{"compound": "amorphous InGaZnO4 of low density (5.53 g/cm³)", "system": "O atom (bonded to 1 In, 1 Ga and 1 Zn; 1.62 Å from the defect) at interstitial H (charge -1; as a hydroxyl; nearest metals Ga at 2.3 Å, Zn at 2.4 Å, Zn at 2.7 Å, Ga at 2.8 Å and In at 2.9 Å)", "method": "HSE06 on r2SCAN geometries", "remark": "such values missed their lab check; a learned potential made the glass; metals trap two of the electrons, and in HSE06 such forms are almost never as stable as charge +1", "quadrupole coupling C_Q of ¹⁷O [MHz]": 4.06}